{"compound": "bare Mo(110)", "system": "surface Mo atom (bonded to 10 Mo, and to 3 C of the adsorbate; 0.1 Å above the adsorbate-free surface's top heavy atom) beside reacted hexafluorobutadiene (split into C4F4 (on Mo) and 2 × F (on Mo)), coverage 0.89 per nm²", "method": "RPBE ΔSCF on r²SCAN+rVV10 geometries", "remark": "its lab check passed, but had no case like this; other products may be lower", "Fermi-referenced Mo 3d5/2 XPS binding energy calibrated to a single measured peak [eV]": 227.82, "E_B(Mo 3d5/2) − E_B(substrate Mo 3d5/2) [eV]": -0.08}